monoclinic HfO2, strontium–hydrogen defect pair (Sr_{Hf}–H_{i}), charge 0, spin 1/2, about C1 symmetry, nucleus: Hf with 7 O at 1.97 to 2.32 Å, 2.1 Å from the atom with the most spin | DFT-HSE06 (remark: this charge is never the stable one) | spin density integrated over the atom's Voronoi cell: -0.013 electrons | s-orbital spin population in the atom's PAW sphere: -0.001 electrons | atomic d spin population ρ_d (PAW sphere): -0.012 electrons